Simulation summary

r2SCAN gives the ScIrAl(011) surface in Cmcm, No. 63 an E_surf of 1.7 J m-2.
r2SCAN predicts that Pt2GaGe3 in P-4m2 has a ΔHf of -0.4 eV/atom.
r2SCAN gives Zn2PdO3 in P-4m2, No. 115 (temperature: 300) a Γ_4ph/Γ_total of heat-carrying phonons at 300 K (r2SCAN, BTE) of 11.8 % and a Λ at κ_cum/κL = 0.5 (r2SCAN phonon BTE, 300 K) of 57.0 nm.
r2SCAN predicts that CaAl2SiS6 in Cccm has an elastic shear modulus of 19 GPa and an E of 48 GPa.
AMSET without the carriers' screening of phonons (r²SCAN's bands fitted to HSE06's, with spin-orbit coupling) gives Al5C3N in P63/mmc, No. 194 an electron mobility at 900 K (AMSET) of 22 cm²/(V s), an AMSET-calculated power factor (PF) at 900 K, maximised over electron concentration of 12.3 μW/(cm K²), an n-type Seebeck coefficient S (10¹⁹ cm⁻³, 900 K, AMSET) of -384 uV/K, a peak n-type ZT at 900 K with an assumed lattice thermal conductivity of 0.70, an AMSET electron mobility along the second-best axis at 900 K of 27 cm²/(V s) and a polar optical phonon scattering rate of electrons in the pure crystal at 900 K of 192.9 per ps.
HSE06 predicts that LaAlN2 in Pbca, No. 61 has a ΔHf of -1.4 eV/atom.
r2SCAN gives KCoAs in P4/nmm a cell volume per atom of 27 Å^3/atom.
r²SCAN+rVV10 predicts that W2Re4B3 in Ima2 has an elastic shear modulus of 185 GPa and an E of 479 GPa.
r2SCAN predicts that BaMg4Ag in Pmma, No. 51 has a 300 K resistivity of 8-nm-wide square nanowires from r2SCAN, corrected for spin-orbit interaction where applicable of 29.0 uOhm cm, a Drude scattering time τ at 300 K of 9.9 fs, a r2SCAN Ziman electron-phonon resistivity at 77 K, SOC-corrected where applicable of 5.51 uOhm cm, a r2SCAN plasma frequency of 4.05 eV, a temperature coefficient of the phonon-limited resistivity at 300 K (r2SCAN, with any spin-orbit correction) of 0.354 % per K and a maximum-to-minimum directional resistivity ratio from r2SCAN with any spin-orbit coupling correction of 4.08.
HSEsol predicts that orthorhombic indium monosulfide has a magnetic moment per atom of 0.0 μB per atom.
r2SCAN predicts that HfIr2 in Fm-3m, No. 225 has a compression modulus of 188 GPa.
phonons at Γ and the response to a field (r²SCAN+rVV10) predicts that HfOS (hafnium oxysulfide) in P213, No. 198 (temperature: 300, carriers: holes, doping: 19) has a static dielectric constant used in AMSET of 15.2 and an effective polar-mode energy Epo of 54 meV.
isotropic Eliashberg theory in r²SCAN gives Cu3AgBe2 in Imm2, No. 44 (spin-orbit: if heavy) an isotropic Eliashberg Tc (r2SCAN, SOC-corrected where applicable) of 0.1 K.
r2SCAN gives FePtSb6 in C2/m, No. 12 a ρ of 8.26 g/cc and a cohesive energy of 3.41 eV/atom.
r2SCAN gives the CsAu4Ga4(310) surface in I4/m, No. 87 a work function Φ of 3.5 eV.
r²SCAN+rVV10 predicts that SrSc2Se4 in Pnma, No. 62 has a compression modulus of 65 GPa.